Calculated properties

GGA-PBEsol predicts that intergranular diffusion of Pd along the Σ9 (221)[1-10] symmetric tilt boundary in fcc Au (remark: the same calculation in r2SCAN missed its lab check) has a segregation energy from its most stable site in bulk Au (negative if bound) of 0.03 eV.

r2SCAN+rVV10 predicts that a tetragonal P4mm BaTiO3(001) ferroelectric capacitor with Pt(001) electrodes under short-circuit boundary conditions (21 cation planes thick, ending in BaO, fcc Pt strained to fit the film, abrupt single-domain model, at the interface that the polarization points away from) (remark: not checked against measurements) has a distance from the film's outermost cations to the electrode's first plane of 2.67 Å, a buckling of the electrode's first plane of 0.45 Å, a Bader charge of the nearer half of the electrode of -0.02 e/nm², a mean Bader charge of the film's outermost O of -1.18 e and a greatest height of the film's O beyond its outermost cations of 0.35 Å.

PBEsol + Landauer transport gives Al_Ni substitution at the Σ3 (111)[1-10] STGB in CsCl-type NiAl (1.76 solute atoms per nm²) (remark: the same calculation in r2SCAN missed its lab check on pure metals' clean boundaries; may not be converged) a specific resistance added to the clean boundary's of 0.069 fΩ m², a specific resistance of 0.748 fΩ m², a mean electron reflection probability of 44.8 % and a Landauer conductance per area of 0.5989 ×10¹⁵ S/m².

ωB97M-V//ωB97X-D3(BJ) gives gaseous Co(CO)(NO)(CNMe) (name: carbonyl(methyl isocyanide)(nitrosyl)cobalt) (remark: not checked against measurements; the double hybrid and the other functionals disagree; spin-contaminated) an adiabatic electron affinity of 0.97 eV and an anion vertical detachment energy of 1.75 eV.

RPBE predicts that Ge_Ni at the 1/2⟨110⟩ edge dislocation in cubic Ni in Fm-3m (Burgers vector 1/2⟨110⟩, line along ⟨112⟩, glide plane (111), one defect per 8.7 Å of line) has a distance from Ge to its nearest atom (in the bulk) of 2.53 Å, a Löwdin charge of Ge (in the bulk) of -0.77 e and a Hirshfeld moment of Ge (in the bulk) of 0.04 μB.

PBE0-D4//rev-vdW-DF2 gives the sublimation Ga2(C8H14BO)2(tBu)4(s) → Ga2(C8H14BO)2(tBu)4(g) (C8H14BO has SMILES [O-]B1C2CCCC1CCC2) (molecular crystal, space group P1, 1 formula unit per primitive cell) (remark: the same calculation in rev-vdW-DF2 missed its lab check on differences between like compounds) a static sublimation energy (no vibrations) of 147.7 kJ/mol, a sublimation enthalpy at 298 K (estimated as the static energy minus 2RT) of 142.8 kJ/mol and a D4 dispersion part of the static sublimation energy of 182.1 kJ/mol.

r2SCAN+rVV10 gives the reaction Sb (adatom) + As (top layer) → Sb (top layer) + As (adatom) (incorporation of an adatom) on clean (110)-oriented GaAs surface (1.35 nm² cell) a Bader charge of the Sb atom (as an adatom) of 0.05 e and a Bader charge of the Sb atom (in the top layer) of 0.04 e.

HSE06 ΔSCF on r2SCAN+rVV10 geometries predicts that a Si atom (in C3H9Si; bonded to 3 C, and to O of the surface) of the adsorbed product of the step SiMe3(NMe2) → SiMe3* + NMe2* on clean α-Al2O3(0001) surface (coverage 0.73 per nm²) (remark: not checked against measurements; the product may have lower forms) has a core-level Si 2p3/2 binding-energy shift (relative to Si bonded to N and 3 C in gaseous SiMe3(NMe2)) of -0.49 eV.

PBE0-D3(BJ)//ωB97X-D3(BJ) gives gaseous NiO (name: nickel monoxide) (remark: not checked against measurements) a vertical electron affinity of 1.44 eV.

rev-vdW-DF2 predicts that one Pt atom filling a monovacancy 5.4 Å beneath the Cu(100) surface (remark: this method missed its lab check on pure metals) has a substitution energy (Pt taken from solid Pt, Cu returned to solid Cu) of -0.56 eV.

HSE06 gives palladium incorporated on the hafnium sublattice (PdHf) in ferroelectric orthorhombic HfO2 a lowest stable charge of -4 e.

PBEsol on r2SCAN geometries predicts that 1/2[1-11](110) slip in tetragonal Sn in I41/amd (remark: not checked against measurements) has a unstable stacking fault energy (relaxed only along the normal) of 561 mJ/m².

PBEsol + non-self-consistent spin-orbit coupling gives an isolated 2.94 nm thick (100) slab of cubic Pt in Fm-3m (15 atomic layers, 300 K, current along [001]) (remark: not checked against measurements) a ballistic conductance per width of 51.7 G₀/nm, a ballistic conductance per cross-sectional area of 1.36 ×10¹⁵ S/m², a ratio to the bulk's ballistic conductance per area of 0.774 and a ratio to the bulk's conductivity (at the same constant relaxation time) of 0.604.

rev-vdW-DF2 gives the reaction Al(N(CH3)2)(Me-amd)* → Al(N(CH3)2)* + Me-amd* on Al/Co-terminated CoAl(110) (Me-amd: N,N'-dimethylacetamidinate) (remark: this method missed its lab check) an activation barrier from the adsorbed reactant of 0.59 eV.

DD-PBE0 on HSE06 geometries gives a pair made of a chromium interstitial and substitutional aluminum (Cr_i–Al_Si) in diamond cubic Si in Fd-3m (charge +1, spin 2, about Cs symmetry, nucleus: Cr with 1 Al at 2.48 Å and 9 Si at 2.53 to 2.83 Å, part of the defect and with the most spin) a net spin on the atom (in its Voronoi cell) of 3.415 electrons.

r2SCAN+rVV10 gives the reaction WOCl4 → WOCl3* + Cl* at a full inhibitor layer of butanethiol (bound by BuSH → C4H9* + S* + ½ H2; 2.7 per nm²), less one molecule per cell, on bare W(110) surface (1.48 nm² cell) (remark: an unconfirmed saddle) a reacting W-Cl distance at the transition state (shorter of two) of 2.58 Å and a reacting W-Cl distance at the transition state (longer of two) of 2.91 Å.

GGA-PBEsol predicts that polar Pca2₁ Hf0.5Zr0.5O2 containing Sc on 18.8% of cation sites together with compensating O-site vacancies on 4.69% of O sites (stress-free, one quasi-random Hf13Zr13Sc6O61 cell, single domain, axis 1 the long one and 3 along the polarization as counted from fluorite) (remark: not checked against measurements; the polar phase is strongly distorted; a more distorted form of the stress-free polar phase is lower; functionals disagree widely) has a piezoelectric constant d33,f of a clamped film (along c) of 0.14 pm/V.

r2SCAN-D4//ωB97X-D3(BJ) gives gaseous P(SiH3) (name: (silyl)phosphorus) (remark: the singlet is spin-contaminated, so the true gap is probably about twice this) an electronic energy of the singlet relative to the triplet of 0.26 eV.

r²SCAN predicts that a Ga atom (neighbours O at 1.80, 1.86 and 1.87 Å; H at 1.60 Å; nearest metal In at 2.95 Å; 1.6 Å from the defect) at interstitial H (charge -1; as H on metal; nearest metals Ga at 1.6 Å, Zn at 1.8 Å, Zn at 2.9 Å, Zn at 3.2 Å and Zn at 3.3 Å) in amorphous InGaZnO4 (remark: not checked against measurements; a learned potential made the glass; the structure isn't a minimum in HSE06; usually not the lowest form at this charge; without the cell's charged background, about 0.2 eV higher per unit of positive charge; with the core hole its sign may differ) has an initial-state Ga 1s binding-energy shift (relative to its element's mean in the defect-free film) of 0.17 eV and an initial-state Ga 1s binding-energy shift (relative to the same atom without the defect) of 0.23 eV.

harmonic transition-state theory on rev-vdW-DF2 gives the reaction H2O* + O* → 2 OH* on Ru(0001) precovered with 9.8 CO per nm² (1.02 nm² cell) (remark: this method missed its lab check on clean surfaces' barriers) a log10 of the forward rate constant in s⁻¹ (200 °C, per site at unit coverages) of 7.0, a log10 of the forward rate constant in s⁻¹ (300 °C, per site at unit coverages) of 8.0, a log10 of the forward rate constant in s⁻¹ (400 °C, per site at unit coverages) of 8.7 and a log10 of the backward rate constant in s⁻¹ (300 °C, per site at unit coverages) of 8.5.

harmonic transition-state theory on r2SCAN+rVV10//rev-vdW-DF2 gives the dissociation of adsorbed CHCHO into adsorbed C2H2 and O on Mo(321) (remark: the same calculation in rev-vdW-DF2 missed its lab check on barriers) a log10 of the forward rate constant in s⁻¹ (200 °C) of 9.6, a log10 of the forward rate constant in s⁻¹ (300 °C) of 10.2, a log10 of the forward rate constant in s⁻¹ (400 °C) of 10.6 and a log10 of the backward rate constant in s⁻¹ (300 °C, per site at unit coverages) of -7.7.

rev-vdW-DF2 gives W((CH3)3CN)(N(CH3)2) adsorbed on Si-terminated tetragonal WSi2(112) (remark: this method missed its lab check) a formation energy (against W(s), CH4(g), NH3(g) and H2(g)) of 2.88 eV.

RPBE gives the Σ9 (221)[1-10] symmetric tilt grain boundary in rock-salt TaC (remark: not checked against measurements) a work of separation of 4.29 J/m².

r2SCAN with a full core hole gives the mean spectrum of 8 random O atoms in amorphous-phase Ga2O3 (defect-free, quenched sample 1, 1 eV broadening, energy scale calibrated to ZnO's measured peak) (remark: not checked against measurements; a learned potential made the glass) a peak cross-section of the O K-edge absorption (1st of 2 peaks) of 1.04 Mb and a peak cross-section of the O K-edge absorption (2nd of 2 peaks) of 0.93 Mb.

ωB97M-V/SMD//B3LYP-D4 with 12 explicit outer waters predicts that the aqueous equilibrium [Ni(H2O)6]²⁺ + H2NSO3⁻ ⇌ [Ni(H2NSO3)(H2O)5]⁺ + H2O (ligand, in any protonation state: sulfamate) (remark: this method missed its lab check; the method's mean absolute error on like measurements is 1.8 log units) has a log10 of the binding constant at 25 °C of 2.6 and a standard Gibbs energy of reaction at 25 °C of -14.9 kJ/mol.

RPBE ΔSCF on r2SCAN+rVV10 geometries gives a C atom (in C9H15Pt; bonded to H, 2 C and Pt; one of 2 alike) of the adsorbed product of the step Pt(MeCp)Me3 → C9H15Pt* + H* (Pt(MeCp)Me3 dissociates at a C-H bond of the ring's methyl) on pristine Ir(111) (coverage 0.98 per nm²) (remark: its lab check passed, but had no case like this; the product may have lower forms) a core-level C 1s binding energy (from the Fermi level, calibrated to one measured line) of 284.68 eV.

r2SCAN+rVV10 gives the reaction O-H* + Mo(NtBu)2(NMe2)2 → O-Mo(NtBu)2(NMe2)* + HNMe2 (Mo(NtBu)2(NMe2)2 = bis(tert-butylimido)bis(dimethylamido)molybdenum) at a full inhibitor layer of bis(dimethylamino)dimethylsilane (bound by SiMe2(NMe2)2 + H* → SiC4H12N* + C2H7N; 2.1 per nm²) on amorphous SiO2 with 4.1 OH/nm² (1.45 nm² cell) (remark: not checked against measurements; from a constrained structure, not a true saddle; one patch of a glass that a learned potential made; the slab has a lower form) a transition-state energy (relative to the separated reactants) of 0.04 eV and an activation barrier (from the adsorbed state) of 0.83 eV.

harmonic transition-state theory on optB88-vdW//rev-vdW-DF2 gives CH3CHNCH3* → CH3CNCH3* + H* on Ni/Si-terminated NiSi(111) (remark: the same calculation in rev-vdW-DF2 missed its lab check on barriers) a log10 of the forward rate constant in s⁻¹ (200 °C) of 7.5, a log10 of the forward rate constant in s⁻¹ (300 °C) of 8.5, a log10 of the forward rate constant in s⁻¹ (400 °C) of 9.3, a log10 of the backward rate constant in s⁻¹ (300 °C, per site at unit coverages) of 6.2 and a log10 of the reaction probability per collision from the gas (300 °C) of 0.0.

HSE06-D3(BJ) on r2SCAN+rVV10 geometries predicts that the H-WSTe-on-MoSe2 bilayer (AbA CbC, upper layer Te-W-S from the interface outward) (sites lettered from the bottom, anions in capitals, strained to a common lattice) (remark: not checked against measurements; sensitive to the layer spacing, which this method didn't relax) has an energy relative to AbA BaB stacking of 63.00 meV per unit cell.

rev-vdW-DF2 on r2SCAN+rVV10 geometries gives the reaction P-O + H2O → P-OH + H-O of one molecule with one P-O bond in BPSG oxide with atomic ratios B/Si = 3/14 and P/Si = 2/14 (simulation cell Si28B6P4O75) (at one 1.56 Å bond picked as typical, with the attacked P bonded to 4 O, and the leaving O to 1 P and 1 Si at an angle of 151° to the bond) (remark: barely checked against measurements; the glass is a bond-switching model; other bonds change too; probably about 0.2 eV too low, to judge by coupled cluster on molecules; the highest of 2 saddles; the H passes by way of another atom; a higher saddle may lie on the way) a transition-state energy (relative to the free gas and the empty glass) of 1.20 eV.

r2SCAN on r2SCAN+rVV10 geometries predicts that a surface N atom (bonded to 2 H and Si, and to Hf of the adsorbate; donating 2 H bonds to N; level with the adsorbate-free surface's top heavy atom) beside intact adsorbed HfI4 on β-Si3N4(0001) with 6.0 NH2 and 6.0 NH per nm² (coverage 0.67 per nm²) has a Bader charge of N (ground state) of -1.69 e and a Bader charge of N (with the core hole, counting its charge) of -1.49 e.

harmonic transition-state theory on rev-vdW-DF2 gives the reaction Ti(CH3NCH2)(N(CH3)2)* → Ti(N(CH3)2)* + CH3NCH2* on Si-terminated C54-TiSi2(111) (remark: this method missed its lab check on barriers) a log10 of the forward rate constant in s⁻¹ (200 °C) of 4.0, a log10 of the forward rate constant in s⁻¹ (300 °C) of 5.5, a log10 of the forward rate constant in s⁻¹ (400 °C) of 6.5 and a log10 of the backward rate constant in s⁻¹ (300 °C, per site at unit coverages) of 3.0.